{"compound": "Pt2Sn intermetallic", "space_group": "P63/mmc", "system": "under 10 GPa pressure", "method": "PBEsol", "unit-cell parameter a [Å]": 4.479, "c lattice constant [Å]": 5.559, "density [g/cm^3]": 17.50, "average distance from each atom to its closest neighbor [Å]": 2.650, "d_avg (Pt site to first-shell neighbours) [Å]": 2.869}
{"compound": "Ni6GaSn intermetallic", "space_group": "P-6m2", "system": "+3.6% (0001) biaxial strain", "method": "PBE", "unit-cell parameter a [Å]": 5.402, "c lattice constant [Å]": 4.057, "density [g/cm^3]": 8.757, "average distance from each atom to its closest neighbor [Å]": 2.543, "shortest Ni–neighbor distance in the first coordination shell [Å]": 2.527, "d_max from Ni to its first coordination shell [Å]": 2.865}
{"compound": "t-Se", "system": "under 3 GPa pressure", "method": "PBE+D3(BJ)", "unit-cell parameter a [Å]": 3.871, "c lattice constant [Å]": 5.157, "density [g/cm^3]": 5.878, "average distance from each atom to its closest neighbor [Å]": 2.463, "shortest Se–neighbor distance in the first coordination shell [Å]": 2.463, "d_max from Se to its first coordination shell [Å]": 2.463, "observed": "Se (A8, P3121) at ambient pressure: a = 4.35, c = 4.96 Å; Se (gray (metallic), hexagonal, P3121) at ambient pressure: density 4.81 g/cm³ (293 K)"}
{"compound": "ordered GeSe0.5S0.5", "space_group": "Pmc21", "method": "rev-vdW-DF2", "unit-cell parameter a [Å]": 3.790, "unit-cell parameter b [Å]": 4.352, "c lattice constant [Å]": 10.82, "density [g/cm^3]": 4.770, "average distance from each atom to its closest neighbor [Å]": 2.486}
{"compound": "ordered Mg0.5Zn0.5O", "space_group": "P4/mmm", "method": "PBEsol", "unit-cell parameter a [Å]": 3.004, "c lattice constant [Å]": 4.238, "density [g/cm^3]": 5.284, "average distance from each atom to its closest neighbor [Å]": 2.119, "shortest Zn–neighbor distance in the first coordination shell [Å]": 2.119, "d_max from Zn to its first coordination shell [Å]": 2.124}
{"compound": "Pb3Se2Te", "space_group": "Immm", "method": "PBE", "unit-cell parameter a [Å]": 4.473, "unit-cell parameter b [Å]": 6.359, "c lattice constant [Å]": 13.44, "density [g/cm^3]": 7.882, "average distance from each atom to its closest neighbor [Å]": 3.118, "shortest Pb–neighbor distance in the first coordination shell [Å]": 3.097}
{"compound": "InAlNSb", "space_group": "Pm", "system": "+1.6% biaxial strain in the (001) plane", "method": "PBE+D3(BJ)", "unit-cell parameter a [Å]": 5.786, "unit-cell parameter b [Å]": 3.259, "c lattice constant [Å]": 8.543, "density [g/cm^3]": 5.727, "average distance from each atom to its closest neighbor [Å]": 2.208, "shortest N–neighbor distance in the first coordination shell [Å]": 1.882}
{"compound": "silver bismuth vanadium oxide (AgBiV4O12)", "space_group": "P-1", "system": "uniaxial strain ε = -1.5% along [010]", "method": "PBE", "unit-cell parameter a [Å]": 5.668, "unit-cell parameter b [Å]": 7.178, "c lattice constant [Å]": 7.376, "density [g/cm^3]": 4.210, "average distance from each atom to its closest neighbor [Å]": 1.790, "shortest V–neighbor distance in the first coordination shell [Å]": 1.628}
{"compound": "TiTaNbN3", "space_group": "P3m1", "system": "at 10 GPa", "method": "PBEsol", "unit-cell parameter a [Å]": 3.007, "c lattice constant [Å]": 7.517, "density [g/cm^3]": 10.26, "average distance from each atom to its closest neighbor [Å]": 2.123, "shortest Ta–neighbor distance in the first coordination shell [Å]": 2.152, "d_max from Ta to its first coordination shell [Å]": 2.155}
{"compound": "hafnium zirconium titanium nitride (HfZrTi4N6)", "space_group": "P3m1", "method": "PBEsol", "unit-cell parameter a [Å]": 3.058, "c lattice constant [Å]": 14.93, "density [g/cm^3]": 7.487, "average distance from each atom to its closest neighbor [Å]": 2.142}
{"compound": "vanadium ruthenium oxide (V2Ru2O7)", "space_group": "Fd-3m", "method": "PBE+U", "unit-cell parameter a [Å]": 9.754}
{"compound": "ordered Rb0.4K0.6Cl", "space_group": "C2/m", "system": "-1.2% (010) biaxial strain", "method": "PBEsol", "unit-cell parameter a [Å]": 15.90, "unit-cell parameter b [Å]": 5.395, "c lattice constant [Å]": 6.507, "density [g/cm^3]": 2.879, "average distance from each atom to its closest neighbor [Å]": 3.204, "shortest Rb–neighbor distance in the first coordination shell [Å]": 3.239}